With optPBE-vdW, we obtain for Ti2InN (space group R3m) an energy of formation of -1.10 eV/atom.
Calculations on Al4 Ca1 Ge2 Hg1 (space group No. 166) with BEEF-vdW yield an energy of formation of -0.08 eV/atom.
Calculations on In2 Ni1 Sn1 (space group No. 156) with PBEsol yield an energy of formation of 0.02 eV/atom.
With optB88-vdW, we obtain for Sr2CaIrS6 (space group P21/c) an energy of formation of -1.47 eV/atom.
Calculations on Cu2InSeS2 (space group Cc) with r2SCAN yield an energy of formation of -0.51 eV/atom.
Calculations on As2 Ga2 In1 N1 (space group No. 156) with PBEsol+D3(BJ) (remark: doubtful: it includes the strain energy of another functional's geometry) yield an energy of formation of 0.05 eV/atom.
Calculations on Cr3 Ta2 (space group No. 139) with SevenNet-0 (machine-learned potential) yield an energy of formation of -0.05 eV/atom.
With HSE06, we obtain for As1 Fe1 Pd1 (space group No. 129) (remark: doubtful: it includes the strain energy of another functional's geometry) an energy of formation of -0.31 eV/atom.
Calculations on Cu3 Ni2 Zr1 (space group No. 191) with PBEsol yield an energy of formation of -0.19 eV/atom.
Calculations on Sb2 Si1 Te4 (space group No. 160) (R3m order with 30% unlike pairs) with PET-OMAD-S (machine-learned potential) (remark: doubtful: it includes the strain energy of another functional's geometry) yield an energy of formation of -0.04 eV/atom.
With RPA@r2SCAN, we obtain for Ni1 Ru1 Si3 V1 (space group No. 160) an energy of formation of -0.26 eV/atom.
With HSE06, we obtain for Al3 Pt1 Ru2 (space group No. 65) an energy of formation of -1.10 eV/atom.
Calculations on FeSi-type CrSi with MACE-MPA-0 (machine-learned potential) yield an energy of formation of -0.31 eV/atom. Experimentally, CrSi (P213) has a formation enthalpy of -53.3 kJ/mol, or -0.276 eV/atom (298 K, Knudsen effusion mass spectrometry).
With AM05, we obtain for Mg2ZrSnN4 (space group P2/m) (remark: doubtful: it includes the strain energy of another functional's geometry) an energy of formation of -0.97 eV/atom.
Calculations on Cu1 Hf2 Sb3 (space group No. 115) with PBEsol yield an energy of formation of -0.40 eV/atom.
Calculations on ordered Mg₀.₅Hg₀.₅Se₀.₅Te₀.₅ (space group No. 156) with BEEF-vdW yield an energy of formation of -0.54 eV/atom.
With BEEF-vdW, we obtain for Os3 Ru1 Ta12 (space group No. 139) (remark: doubtful: it includes the strain energy of another functional's geometry) an energy of formation of -0.28 eV/atom.
With r2SCAN+D3(BJ), we obtain for Hf1 S6 Ta1 Zr1 (space group No. 8) an energy of formation of -1.65 eV/atom.
With rVV10, we obtain for Nb1 S6 Sn2 (space group No. 148) an energy of formation of -0.67 eV/atom.
Calculations on Mo1 S2 Se2 Ta1 (space group No. 160) with SG4 (remark: doubtful: it includes the strain energy of another functional's geometry) yield an energy of formation of -0.88 eV/atom.
Calculations on ordered TaSe₀.₇₅S₁.₂₅ (space group No. 8) (Cm order with 58% unlike pairs) with TM (remark: doubtful: it includes the strain energy of another functional's geometry) yield an energy of formation of -1.01 eV/atom.
With PET-OMAD-S (machine-learned potential), we obtain for S1 Sn1 Te1 (space group No. 11) (remark: doubtful: it includes the strain energy of another functional's geometry) an energy of formation of -0.25 eV/atom.
Calculations on Sc2AuIn8 (space group P4/mmm) with LDA (remark: doubtful: it includes the strain energy of another functional's geometry) yield an energy of formation of -0.30 eV/atom.
Calculations on Ag1 Au1 K2 Te2 (space group No. 12) with r2SCAN+D3(BJ) yield an energy of formation of -0.69 eV/atom.
With PET-OMat-S (machine-learned potential), we obtain for Ag2 Mg1 Se1 Sn1 Te3 (space group No. 40) an energy of formation of -0.37 eV/atom.
With OFR2, we obtain for ordered Mg₀.₈Zn₀.₂Te (space group No. 166) (remark: doubtful: it includes the strain energy of another functional's geometry) an energy of formation of -0.73 eV/atom.
With LDA, we obtain for Cu4 Zn1 Zr1 (space group No. 216) an energy of formation of -0.18 eV/atom.
With PET-OMat-S (machine-learned potential), we obtain for Ti5Pt (space group C2/m) an energy of formation of -0.34 eV/atom.
With HSE06, we obtain for Co1 Cu1 Pt4 Ru2 (space group No. 21) (remark: doubtful) an energy of formation of -0.07 eV/atom.
With r2SCAN+SOC, we obtain for Ge1 Ru3 Si2 Ti3 (space group No. 189) (remark: doubtful: it includes the strain energy of another functional's geometry) an energy of formation of -0.79 eV/atom.
With HSE06, we obtain for Ca1 P4 Ti1 Y2 (space group No. 10) (remark: doubtful: it includes the strain energy of another functional's geometry) an energy of formation of -1.41 eV/atom.
With PBEsol, we obtain for Au6Ga (space group R-3) an energy of formation of -0.04 eV/atom.